Sc3ZnAl3Ge2 (space group P-62m) | PBEsol | bulk modulus 95 GPa
MgScPdNi (space group F-43m, #216) | LDA | heat of formation -0.59 eV per atom